[AM05] orthorhombic CoNiGeSi in Pmc21, orthorhombic (remark: doubtful: it includes the strain energy of another functional's geometry): E_f = -0.4 eV per atom
[PW91] monoclinic AlGa3B2P6 in Pm, monoclinic (remark: doubtful: it includes the strain energy of another functional's geometry): E_f = -0.3 eV per atom
[PET-MAD-S 1.6 (machine-learned potential)] cubic In4P3Sb in P-43m, cubic: E_f = -0.3 eV per atom
[r2SCAN meta-GGA] tetragonal LaAgOS in P4/nmm, tetragonal: E_f = -2.2 eV per atom
[PET-OMat-S (machine-learned potential)] orthorhombic InAlPSb in Pmm2, orthorhombic: E_f = -0.2 eV per atom
[DFT-LDA] monoclinic Cd2Sn2As3P in C2, monoclinic: E_f = -0.1 eV per atom
[r2SCAN meta-GGA] tetragonal BaSr5GaBiO2 in P4/mmm, tetragonal: E_f = -1.6 eV per atom
[PBE+D3(BJ)] monoclinic HfSnSe4 (hafnium tin selenide) in C2/m, monoclinic, 2D sheet, 1 layer: E_f = -0.7 eV per atom
[DFT (PBEsol)] MoSTe, 2D sheet: E_f = -0.6 eV per atom
[DFT-LDA] CuPt-type InAlP2 (remark: doubtful: it includes the strain energy of another functional's geometry): E_f = -0.4 eV per atom
[PBE+D3(BJ)] orthorhombic MgSn3O4 (magnesium tin oxide) in Amm2, orthorhombic, 2D sheet, 1 layer: E_f = -1.5 eV per atom
[PET-OMat-S+D3(BJ) (machine-learned potential)] monoclinic BiSbSeTe2 in Pm, monoclinic: E_f = -0.2 eV per atom
[r2SCAN meta-GGA] Pt3ZnO6 in Cmmm (remark: doubtful: it includes the strain energy of another functional's geometry): E_f = -0.8 eV per atom
[revPBE] cubic Ba2AlTaO6 (barium aluminum tantalum oxide) in Fm-3m, cubic: E_f = -2.8 eV per atom
[rSCAN] orthorhombic ZrTi2N3 (zirconium titanium nitride) in Immm, orthorhombic (remark: doubtful: it includes the strain energy of another functional's geometry): E_f = -1.9 eV per atom
[SCAN] HfTi5Cr2N8 in I4/mmm (remark: not the ground state; doubtful: it includes the strain energy of another functional's geometry): E_f = -1.6 eV per atom
[WC] orthorhombic TaNbN2 (tantalum niobium nitride) in Imm2, orthorhombic (remark: doubtful: it includes the strain energy of another functional's geometry): E_f = -1.6 eV per atom
[BLYP] tetragonal Ru-Al compound Ru2Al3 in I4/mmm, tetragonal: E_f = -0.7 eV per atom
[DFT-LDA] trigonal Pt3SSe2Te3 in P3m1, trigonal (remark: doubtful: it includes the strain energy of another functional's geometry): E_f = -0.4 eV per atom
[DFT (PBEsol)] InGa2Al2P2As3 in Pm: E_f = -0.4 eV per atom
[DFT (PBEsol)] Ga5AlP2NAs3 in Pm: E_f = -0.3 eV per atom
[DFT (PBEsol)] rhombohedral CdZnSeTe in R3m, rhombohedral: E_f = -0.5 eV per atom
[DFT-LDA] trigonal BaPb2Zr2TiO9 in P3m1, trigonal (remark: doubtful: it includes the strain energy of another functional's geometry): E_f = -3.0 eV per atom
[r²SCAN+rVV10] tetragonal HfCoNiSi2 (hafnium cobalt nickel silicide) in P4/nmm, tetragonal (remark: doubtful: it includes the strain energy of another functional's geometry): E_f = -0.8 eV per atom
[SCAN] hexagonal AlN (aluminum nitride) in P-6m2, hexagonal (remark: doubtful: it includes the strain energy of another functional's geometry): E_f = -1.1 eV per atom [measured: AlN (hexagonal, P63mc): formation enthalpy = -318.6 kJ/mol]
[r2SCAN meta-GGA] SnSiO4 in Cmmm (remark: doubtful: it includes the strain energy of another functional's geometry): E_f = -2.3 eV per atom
[DFT-LDA] trigonal In2SeS in P-3m1, trigonal, 2D sheet, 1 layer (remark: doubtful: it includes the strain energy of another functional's geometry): E_f = -0.5 eV per atom
[DFT (PBEsol)] TiSSe in P3m1, sheet, 1 layer (remark: doubtful: it includes the strain energy of another functional's geometry): E_f = -1.2 eV per atom
[PET-OMAD-S (machine-learned potential)] monoclinic PbSiGe2 in Cm, monoclinic: E_f = 0.2 eV per atom
[DFT (PBEsol)] orthorhombic W2Co2CSe in Pmn21, orthorhombic: E_f = 0.3 eV per atom
[r2SCAN meta-GGA] hexagonal Ti3VWSi3 (titanium vanadium tungsten silicide) in P6322, hexagonal: E_f = -0.7 eV per atom
[PBE+D3(BJ)] rhombohedral Si3Ge3N8 in R-3m, rhombohedral (remark: doubtful: it includes the strain energy of another functional's geometry): E_f = -0.6 eV per atom